SrMgGa4 (No. 187)
functional: DFT (PBEsol)
formation energy: -0.4 eV/atom

HfRuSi (No. 189)
functional: mBEEF
V/N: 15 Å3/atom

C12H4N4S3 (No. 33), pressurized to 3 GPa
functional: rVV10
lowest zone-center optical phonon frequency (negative if imaginary): 29.27 1/cm

Sc10Sb3P5Te2 (No. 38)
functional: MACE-MPA-0 (machine-learned potential)
lowest zone-center optical phonon frequency (negative if imaginary): 47.23 1/cm

MgZr3Ir2NiIn2 (No. 38)
functional: DFT (PBEsol)
V/N: 18 Å3/atom

Cs2PbHgCl6 (Fm-3m)
functional: DFT (r2SCAN)
effective mass of electrons: 0.29 m0

Lu2Cr2C3 (No. 12), (100) plane strained biaxially by -1.6%
functional: DFT (PBEsol)
energy difference ΔE with respect to the unstrained lattice: 4.877 meV atom⁻¹
half-trace of the in-plane stress tensor (compression negative): -4.048 GPa

TaW3Ir2 (No. 65)
functional: MACE-MPA-0 (machine-learned potential)
formation energy: -0.2 eV/atom

Ge3SeTe2 (Pmmn), +2.4% uniaxial strain along [100], other dimensions held
functional: BEEF-vdW
energy difference ΔE with respect to the unstrained lattice: 3.581 meV atom⁻¹
axial stress under uniaxial loading (tensile positive): 1.736 GPa

V2CoIrSi2 (P-4m2), -1% uniaxial strain along [110]
functional: DFT (r2SCAN)
V/N: 14 Å3/atom

Cd2Hg2S3Se (No. 6), -2.25% biaxial strain parallel to (010), zero out-of-plane strain
functional: Stillinger-Weber (force field)
energy difference ΔE with respect to the unstrained lattice: 12.13 meV atom⁻¹
half-trace of the in-plane stress tensor (compression negative): -3.499 GPa

Ag2PbS3 (Cc)
functional: PET-OMat-S (machine-learned potential)
lowest zone-center optical phonon frequency (negative if imaginary): 24.29 1/cm

In2Ga4PSb5 (No. 8)
functional: DFT (PBEsol)
calculated bandgap energy: 0.0 eV

Mg3Pb4S3Se4 (No. 160)
functional: AM05
effective mass of electrons: 0.30 m0

Ga7N2P2Sb3 (No. 160)
functional: DFT (PBEsol)
D(E) averaged from about 0.4 eV below to about 0.4 eV above EF: 0.139 states/eV per atom

Mn2Pd4InAs (No. 166)
functional: MACE-MPA-0 (machine-learned potential)
lowest zone-center optical phonon frequency (negative if imaginary): 58.17 1/cm

RbTe (No. 55)
functional: DFT (PBEsol)
calculated minimum direct energy gap: 0.957 eV

MgZrPd2 (No. 65)
functional: TM
D(E) averaged from about 0.2 eV below to about 0.2 eV above EF: 0.657 states/eV per atom

Hf2TeSH2Br2 (No. 6)
functional: GW (G0W0@r2SCAN)
calculated minimum direct energy gap: 2.749 eV
median photon energy hν for optical transitions: 6.327 eV

MgPb2ZnTe4 (No. 25)
functional: vdW-DF3-opt2
effective mass of electrons: 0.28 m0

InGaAl5P7 (No. 160), (0001) plane strained biaxially by -1%
functional: DFT (PBEsol)
effective mass of electrons: 0.33 m0

ZrHf2SiC4 (R3m), on the lattice of ZrNb2SiC4
functional: optPBE-vdW
D(E) averaged from about 0.2 eV below to about 0.2 eV above EF: 0.164 states/eV per atom

Os2Au5Si (No. 55), lattice parameters set to Fe2Au5Si values
functional: HISS
D(E) averaged from about 0.4 eV below to about 0.4 eV above EF: 0.405 states/eV per atom

V3W3Sb2 (R32)
functional: SevenNet-l3i5 (machine-learned potential)
G_VRH: 52.05 GPa
polycrystalline Young's modulus (Hill): 144.3 GPa
second-order elastic constant C11: 287.6 GPa
second-order elastic constant C12: 176.0 GPa
second-order elastic constant C13: 181.7 GPa
second-order elastic constant C33: 251.5 GPa